First-principles data

With r2SCAN with HSE06 band edges, we obtain for an interstitial Si atom in cubic BN (remark: a lower state may be missing; the guest may have taken a host atom's site; not converged with the cell's size; the host's gap may be too narrow) a (0/1−) acceptor level above the valence band of 5.36 eV and a (0/1−) acceptor level below the conduction band of 0.43 eV.

With RPBE, we obtain for Ge dangling bond with two Ge and one O back bonds near the Ge(001)/SiO2 interface (0.6 Å into the Ge from interface 1, total charge 0, reaction: Ge• + HCl → Ge-Cl + H) (remark: one path at one site in one model; the released atom ends up bonded, not free; an end point may not be fully relaxed; may include a change elsewhere in the stack; the path dips below its start; not checked against measurements) an initial-state energy relative to the isolated neutral dangling bond and gas-phase HCl of 1.56 eV.